First-principles data

Q: What does r2SCAN+rVV10 give for XeF2 adsorbed on bare β-Si3N4(0001) (coverage 0.67 per nm², reacted: split into Xe (on Si) and 2 × F (on Si), 2 Xe-F bonds opened) (remark: the surface is metastable, as it has a lower form)?
A: The E_ads,nl (nonlocal dispersion part of the adsorption energy) is -0.25 eV.